DFT results

1. stepped (0001) surface of 4H-SiC (bilayer step height), all other surface sites capped by H, reaction F* + H* → HF(g) (recombinative desorption) at two neighbouring atoms of a step's edge (C-F and C-H), lateral cell area of 2.62 nm²: r²SCAN+rVV10 (remark: this method missed its lab check on barriers; a higher saddle may lie on the way; a spin crossing wasn't calculated; other bonds change too; the surface rearranged as it relaxed) activation energy 3.17 eV
2. gas-phase reaction [Mg(NHMe)2]2 → 2 Mg(NHMe)2: a collision-limit estimate on ωB97M-V//PBE0-D3(BJ) (remark: not checked against measurements) maximum possible log10 k∞ at 200 °C, k∞ in s⁻¹ -8.0, maximum possible log10 k∞ at 300 °C, k∞ in s⁻¹ -3.2, maximum possible log10 k∞ at 400 °C, k∞ in s⁻¹ 0.2
3. isolated neutral Sb–Pt atom pair, lowest-energy electronic solution found, head-on encounter, energy as ECM: scalar-relativistic r²SCAN (remark: not checked against measurements; lacks spin-orbit coupling, which matters here) distance of closest approach r0 at E = 1 eV 1.895 Å, distance of closest approach r0 at E = 3 eV 1.836 Å, distance of closest approach r0 at E = 10 eV 1.701 Å, distance of closest approach r0 at E = 30 eV 1.516 Å, distance of closest approach r0 at E = 100 eV 1.263 Å
4. BN in F-43m, C on B's site next to a vacancy of B, charge -2, atom: N with 1 C at 1.39 Å and 2 B at 1.51 Å, 1.4 Å from the defect: r²SCAN ΔSCF (remark: such values missed their lab check) ΔBE(N 1s) vs. defect-free bulk -2.11 eV, initial-state contribution to the N 1s core-level shift relative to the perfect crystal -2.27 eV, final-state term of the N 1s CLS (referenced to the defect-free bulk) 0.16 eV